DFT results

BaCaAs2 in P-6m2 was studied in HSE06, where its ΔE_f equals -1.22 eV/atom.
Within PET-OMAD-S (machine-learned potential), K4AuBr2Cl in P2/m is found to have a ΔE_f of -1.41 eV/atom.